DFT results

Calculations on CaCo2Ge2 [No. 139] with r2SCAN yield a density of 6.29 g/cm³, an energy above competing phases of -54 meV/atom, a cohesive energy of 4.26 eV/atom and a states at Fermi level of 0.35 per eV per atom. With r2SCAN, we obtain for HfGaGe [No. 63] a density of 10.06 g/cm³, an energy above competing phases of 19 meV/atom, a cohesive energy of 4.85 eV/atom and a states at Fermi level of 0.36 per eV per atom. With r2SCAN, we obtain for Cu2MgSiSeS3 [No. 8] a density of 3.81 g/cm³, an energy above competing phases of 14 meV/atom and a cohesive energy of 3.98 eV/atom. Calculations on FeIr [No. 221] with r2SCAN yield a density of 15.41 g/cm³, an energy above competing phases of -56 meV/atom, a cohesive energy of 6.09 eV/atom and a states at Fermi level of 0.24 per eV per atom.